purple plague (Fm3̄m), Al-site Fe, rich limits set by the pure elements or spontaneous vacancies, ignoring other compounds
functional: DFT-r2SCAN
remark: not checked against measurements
heat of solution of bulk iron at the Au-rich limit: 0.86 eV
heat of solution of bulk iron at the Al-rich limit: 1.59 eV

Al₃Ni₂ (P3̄m1), interstitial P, most stable site, P taken from PH3 with release of H2
functional: r²SCAN+rVV10 on rescaled r²SCAN geometries
remark: not checked against measurements
energy of solution ΔE_sol (ZPE not included): 0.64 eV
dissolution energy with r2SCAN zero-point correction: 0.45 eV